Computed values

tetragonal Li₃PTe₄ (space group I-42m, #121) by DFT (r2SCAN) (remark: without LO-TO splitting) => highest-frequency Γ mode without LO–TO splitting 362 cm⁻¹
tetragonal Zn₂BC₂ (space group I4/mmm, #139) by hybrid DFT (HSE06) (remark: without LO-TO splitting) => highest-frequency Γ mode without LO–TO splitting 1532 cm⁻¹
trigonal BaTiNb₂O₈ (space group P-3m1, #164) by DFT-PBEsol (remark: without LO-TO splitting) => highest-frequency Γ mode without LO–TO splitting 946 cm⁻¹
pyrochlore cadmium pyrotantalate by DFT-PBEsol (remark: without LO-TO splitting) => highest-frequency Γ mode without LO–TO splitting 908 cm⁻¹
tetragonal ZrTiW₂Si₂ (space group P4mm, #99) by PET-MAD-S 1.6 (machine-learned potential) (remark: without LO-TO splitting) => highest-frequency Γ mode without LO–TO splitting 411 cm⁻¹
hexagonal Ti₂PtPdGa₂ (space group P-6m2, #187), pressurized to 12 GPa by hybrid DFT (HSE06) (remark: without LO-TO splitting) => highest-frequency Γ mode without LO–TO splitting 333 cm⁻¹
tetragonal MgCdHg₂Se₄ (space group I-42m, #121) by PET-OMAD-S (machine-learned potential) (remark: without LO-TO splitting) => highest-frequency Γ mode without LO–TO splitting 270 cm⁻¹
rhombohedral BaPbSSe (space group R3m, #160) by DFT-PBEsol (remark: without LO-TO splitting) => highest-frequency Γ mode without LO–TO splitting 195 cm⁻¹
orthorhombic Ba₃CdO₄ (space group Cmmm, #65), with the lattice vectors of Ba₃SrO₄ by DFT-PBEsol (remark: without LO-TO splitting) => highest-frequency Γ mode without LO–TO splitting 404 cm⁻¹
BaPdAlGa (space group R3m) by DFT (r2SCAN) (remark: without LO-TO splitting) => highest-frequency Γ mode without LO–TO splitting 253 cm⁻¹
alpha-elemental bismuth, +1.6% biaxial strain in (11-20), no Poisson relaxation by DFT (LDA) (remark: without LO-TO splitting) => highest-frequency Γ mode without LO–TO splitting 98 cm⁻¹ [experiment: unstrained Bi (A7, R-3m): highest zone-centre phonon = 2.9 THz, or 96.7 cm⁻¹ (A1g mode, pump-probe coherent phonon)]
tetragonal aluminum orthotantalate (AlTaO₄) (space group I4₁md, #109) by DFT (r2SCAN) (remark: without LO-TO splitting) => highest-frequency Γ mode without LO–TO splitting 891 cm⁻¹
rhombohedral SrAg₂Cu (space group R3m, #160) by DFT-PBEsol (remark: without LO-TO splitting) => highest-frequency Γ mode without LO–TO splitting 186 cm⁻¹
orthorhombic Zr₂RuSi₂ (space group Immm, #71), [001] axis strained uniaxially by -0.5% by DFT (r2SCAN) (remark: without LO-TO splitting) => highest-frequency Γ mode without LO–TO splitting 430 cm⁻¹
tetragonal Na₂MgSiTe₄ (space group I-42m, #121) by LDA+SOC (remark: without LO-TO splitting) => highest-frequency Γ mode without LO–TO splitting 343 cm⁻¹
cubic CdY₃N (space group Pm-3m, #221) by PET-MAD-S 1.6 (machine-learned potential) (remark: without LO-TO splitting) => highest-frequency Γ mode without LO–TO splitting 380 cm⁻¹